First-principles data

w-AlN, Mg–Ge defect pair (Mg_Al–Ge_Al), ground-state structure at each charge state q; HSE06 (remark: not checked against measurements); P_min (q = +1, EF at VBM), lowest principal value of the elastic dipole tensor Pij (P > 0 for expansion): 5.8 eV; intermediate principal value of the elastic dipole tensor (positive = expansive) for charge state +1, Fermi level at the VBM: 6.1 eV; largest elastic dipole eigenvalue at charge +1, Fermi energy at the valence-band maximum (positive if the lattice expands): 10.6 eV
4H-SiC, Ti–As defect pair (Ti_Si–As_Si), ground-state structure at each charge state q; DD-r2SCAN (remark: not checked against measurements); lowest eigenvalue of the elastic dipole tensor in charge state 0 (positive for lattice expansion): 9.1 eV; middle principal value of the elastic dipole tensor Pij at q = 0 (positive = expands the crystal): 14.3 eV; largest eigenvalue of the defect force-dipole tensor at charge 0 (positive when the defect expands the lattice): 16.8 eV
monoclinic ZrO2, Si–Cl defect pair (Si_Zr–Cl_O), ground-state structure at each charge state q; DD-r2SCAN (remark: not checked against measurements); P_min (q = -1, EF at VBM), lowest principal value of the elastic dipole tensor Pij (P > 0 for expansion): 2.1 eV; intermediate principal value of the elastic dipole tensor (positive = expansive) for charge state -1, Fermi level at the VBM: 6.5 eV; largest elastic dipole eigenvalue at charge -1, Fermi energy at the valence-band maximum (positive if the lattice expands): 12.3 eV
bixbyite In2O3 [Ia-3, #206], Zr–Zn defect pair (Zr_In–Zn_In), ground-state structure at each charge state q; HSE06 (remark: not checked against measurements); lowest eigenvalue of the elastic dipole tensor in charge state 0 (positive for lattice expansion): -5.8 eV; middle principal value of the elastic dipole tensor Pij at q = 0 (positive = expands the crystal): -4.6 eV; largest eigenvalue of the defect force-dipole tensor at charge 0 (positive when the defect expands the lattice): -4.3 eV
ZrHfO4 [Pc, #7], N–La defect pair (N_O–La_Zr), chemically ordered alloy, most stable configuration at every charge state; DD-r2SCAN (remark: the supercell may bias an open shell's anisotropy; not checked against measurements); P_min (q = +1, EF at VBM), lowest principal value of the elastic dipole tensor Pij (P > 0 for expansion): 18.2 eV; intermediate principal value of the elastic dipole tensor (positive = expansive) for charge state +1, Fermi level at the VBM: 23.0 eV; largest elastic dipole eigenvalue at charge +1, Fermi energy at the valence-band maximum (positive if the lattice expands): 31.4 eV
monoclinic HfO2 [P21/c], Sn on Hf's site next to Sn on Hf's site, in its lowest form at each charge; r2SCAN (remark: not checked against measurements); P_min (q = -2, EF at VBM), lowest principal value of the elastic dipole tensor Pij (P > 0 for expansion): 14.5 eV; intermediate principal value of the elastic dipole tensor (positive = expansive) for charge state -2, Fermi level at the VBM: 18.3 eV; largest elastic dipole eigenvalue at charge -2, Fermi energy at the valence-band maximum (positive if the lattice expands): 31.5 eV
wurtzite GaN [P63mc], In on Ga's site next to a vacancy of N, in its lowest form at each charge; r2SCAN (remark: not checked against measurements); P_min (q = +2, EF at VBM), lowest principal value of the elastic dipole tensor Pij (P > 0 for expansion): 9.1 eV; intermediate principal value of the elastic dipole tensor (positive = expansive) for charge state +2, Fermi level at the VBM: 13.5 eV; largest elastic dipole eigenvalue at charge +2, Fermi energy at the valence-band maximum (positive if the lattice expands): 16.6 eV
ZB GaAs, vacancy–Te defect pair (V_Ga–Te_As), ground-state structure at each charge state q; HSE06; P_min (q = -2, EF at VBM), lowest principal value of the elastic dipole tensor Pij (P > 0 for expansion): -3.5 eV; intermediate principal value of the elastic dipole tensor (positive = expansive) for charge state -2, Fermi level at the VBM: -2.0 eV; largest elastic dipole eigenvalue at charge -2, Fermi energy at the valence-band maximum (positive if the lattice expands): -2.0 eV
α-quartz SiO2, C–As defect pair (C_O–As_Si), ground-state structure at each charge state q; r2SCAN (remark: not checked against measurements); P_min (q = -1, EF at VBM), lowest principal value of the elastic dipole tensor Pij (P > 0 for expansion): -2.7 eV; intermediate principal value of the elastic dipole tensor (positive = expansive) for charge state -1, Fermi level at the VBM: 7.6 eV; largest elastic dipole eigenvalue at charge -1, Fermi energy at the valence-band maximum (positive if the lattice expands): 17.9 eV
zinc-blende InP [F-43m, #216], P–Mg defect pair (P_In–Mg_In), ground-state structure at each charge state q; r2SCAN; lowest eigenvalue of the elastic dipole tensor in charge state 0 (positive for lattice expansion): -9.0 eV; middle principal value of the elastic dipole tensor Pij at q = 0 (positive = expands the crystal): -7.9 eV; largest eigenvalue of the defect force-dipole tensor at charge 0 (positive when the defect expands the lattice): -1.0 eV
monoclinic Ga2O3, Fe–F defect pair (Fe_Ga–F_O), ground-state structure at each charge state q; DD-r2SCAN (remark: the supercell may bias an open shell's anisotropy; not checked against measurements); P_min (q = +1, EF at VBM), lowest principal value of the elastic dipole tensor Pij (P > 0 for expansion): 2.5 eV; intermediate principal value of the elastic dipole tensor (positive = expansive) for charge state +1, Fermi level at the VBM: 4.2 eV; largest elastic dipole eigenvalue at charge +1, Fermi energy at the valence-band maximum (positive if the lattice expands): 5.5 eV
fluorite CaF2, vacancy–La defect pair (V_F–La_Ca), ground-state structure at each charge state q; HSE06 (remark: not checked against measurements); lowest eigenvalue of the elastic dipole tensor in charge state 0 (positive for lattice expansion): 6.7 eV; middle principal value of the elastic dipole tensor Pij at q = 0 (positive = expands the crystal): 6.7 eV; largest eigenvalue of the defect force-dipole tensor at charge 0 (positive when the defect expands the lattice): 7.6 eV
zincite (ZnO), S–Ag defect pair (S_O–Ag_Zn), ground-state structure at each charge state q; r2SCAN (remark: not checked against measurements); P_min (q = +3, EF at VBM), lowest principal value of the elastic dipole tensor Pij (P > 0 for expansion): 21.9 eV; intermediate principal value of the elastic dipole tensor (positive = expansive) for charge state +3, Fermi level at the VBM: 27.6 eV; largest elastic dipole eigenvalue at charge +3, Fermi energy at the valence-band maximum (positive if the lattice expands): 31.7 eV
zinc-blende AlAs [F-43m, #216], vacancy–O defect pair (V_Al–O_As), ground-state structure at each charge state q; DD-r2SCAN (remark: not checked against measurements); P_min (q = -2, EF at VBM), lowest principal value of the elastic dipole tensor Pij (P > 0 for expansion): -19.0 eV; intermediate principal value of the elastic dipole tensor (positive = expansive) for charge state -2, Fermi level at the VBM: -19.0 eV; largest elastic dipole eigenvalue at charge -2, Fermi energy at the valence-band maximum (positive if the lattice expands): -10.0 eV
cubic GaP, substitutional Ir impurity at the Ga site (Ir_Ga), ground-state structure at each charge state q; DD-r2SCAN (remark: the spin is unsure; not checked against measurements); lowest eigenvalue of the elastic dipole tensor in charge state 0 (positive for lattice expansion): -7.4 eV; middle principal value of the elastic dipole tensor Pij at q = 0 (positive = expands the crystal): -7.2 eV; largest eigenvalue of the defect force-dipole tensor at charge 0 (positive when the defect expands the lattice): 6.2 eV
wurtzite BeO [P63mc, #186], vacancy–F defect pair (V_Be–F_O), ground-state structure at each charge state q; HSEsol (remark: not checked against measurements); P_min (q = -1, EF at VBM), lowest principal value of the elastic dipole tensor Pij (P > 0 for expansion): 0.1 eV; intermediate principal value of the elastic dipole tensor (positive = expansive) for charge state -1, Fermi level at the VBM: 6.8 eV; largest elastic dipole eigenvalue at charge -1, Fermi energy at the valence-band maximum (positive if the lattice expands): 7.5 eV
c-Si, Sb–Ga defect pair (Sb_Si–Ga_Si), ground-state structure at each charge state q; DD-r2SCAN; lowest eigenvalue of the elastic dipole tensor in charge state 0 (positive for lattice expansion): 8.3 eV; middle principal value of the elastic dipole tensor Pij at q = 0 (positive = expands the crystal): 8.9 eV; largest eigenvalue of the defect force-dipole tensor at charge 0 (positive when the defect expands the lattice): 8.9 eV
rutile SnO2 [P42/mnm, #136], substitutional Ni impurity at the Sn site (Ni_Sn), ground-state structure at each charge state q; HSE06 (remark: the supercell may bias an open shell's anisotropy; not checked against measurements); P_min (q = -2, EF at VBM), lowest principal value of the elastic dipole tensor Pij (P > 0 for expansion): -0.1 eV; intermediate principal value of the elastic dipole tensor (positive = expansive) for charge state -2, Fermi level at the VBM: 0.1 eV; largest elastic dipole eigenvalue at charge -2, Fermi energy at the valence-band maximum (positive if the lattice expands): 3.9 eV
alpha-Al2O3 [R-3c, #167], substitutional Pt impurity at the Al site (Pt_Al), ground-state structure at each charge state q; r2SCAN (remark: the supercell may bias an open shell's anisotropy; not checked against measurements); lowest eigenvalue of the elastic dipole tensor in charge state 0 (positive for lattice expansion): 11.5 eV; middle principal value of the elastic dipole tensor Pij at q = 0 (positive = expands the crystal): 13.0 eV; largest eigenvalue of the defect force-dipole tensor at charge 0 (positive when the defect expands the lattice): 20.4 eV
alpha-quartz GeO2 [P3121], interstitial Ti, in the lowest form on its migration path; HSE06 (remark: a rival form or path lies close; not checked against measurements); P_min (q = +4, EF at VBM), lowest principal value of the elastic dipole tensor Pij (P > 0 for expansion): -11.3 eV; intermediate principal value of the elastic dipole tensor (positive = expansive) for charge state +4, Fermi level at the VBM: -7.6 eV; largest elastic dipole eigenvalue at charge +4, Fermi energy at the valence-band maximum (positive if the lattice expands): -1.9 eV
CuAu-I ordered InGaAs2 [P-4m2], Au on Ga's site, an ordered alloy, in its lowest form at each charge; DD-r2SCAN (remark: not checked against measurements); P_min (q = -1, EF at VBM), lowest principal value of the elastic dipole tensor Pij (P > 0 for expansion): -0.4 eV; intermediate principal value of the elastic dipole tensor (positive = expansive) for charge state -1, Fermi level at the VBM: 2.5 eV; largest elastic dipole eigenvalue at charge -1, Fermi energy at the valence-band maximum (positive if the lattice expands): 2.5 eV